DFT results

[r²SCAN] PbGe2Si5 (Pmm2) (remark: doubtful: the k-mesh, or the interpolation on it, may be too coarse): refractive index at 589 nm = 4.673
[PBEsol] Ti3Fe4Ga (P4/mmm), +4.5% biaxial strain in the (001) plane (remark: doubtful: two programs disagree under PBEsol): refractive index at 589 nm = 4.613, optical extinction coefficient at a wavelength of 589 nm = 3.718, optical extinction coefficient at a wavelength of 193 nm = 2.228
[PBEsol] YAsTe (Pnma): refractive index at 589 nm = 2.777, refractive index at 193 nm = 1.295, optical extinction coefficient at a wavelength of 193 nm = 2.279
[PBE0] InBiSb2S3Te3 (Cm), ordering with Cm symmetry, 100% of pairs unlike (remark: doubtful): refractive index at 589 nm = 5.594
[PBEsol] TaW5Mo4 (P4/mmm) (remark: doubtful: two programs disagree under PBEsol): refractive index at 589 nm = 3.826, optical extinction coefficient at a wavelength of 589 nm = 3.622, optical extinction coefficient at a wavelength of 193 nm = 3.265
[PBEsol] Au2AgCu2In (P-6m2): refractive index at 589 nm = 1.748, optical extinction coefficient at a wavelength of 193 nm = 1.625
[r²SCAN] AuSbAs (P213), at 4 GPa (remark: doubtful): refractive index at 589 nm = 3.824, optical extinction coefficient at a wavelength of 589 nm = 3.720
[r²SCAN] Nb5Mo3 (P4/mmm) (remark: doubtful: two programs disagree under PBEsol): refractive index at 589 nm = 3.502, optical extinction coefficient at a wavelength of 589 nm = 3.774
[WC] PbGe2SSe2 (Imm2), at p = 6 GPa (remark: doubtful): refractive index at 589 nm = 5.628
[PBEsol] B2 TiIr, at p = 4 GPa (remark: doubtful: two programs disagree under PBEsol): refractive index at 589 nm = 3.424, optical extinction coefficient at a wavelength of 193 nm = 2.380
[r²SCAN] alpha-Ta2C (P-3m1), strained +3.38% in shear between [1-100] and [0001]: refractive index at 589 nm = 3.550, refractive index at 193 nm = 2.113
[r2SCAN0] Ag6Si2O7 (P2/c): refractive index at 589 nm = 2.109, refractive index at 193 nm = 2.103, optical extinction coefficient at a wavelength of 193 nm = 0.704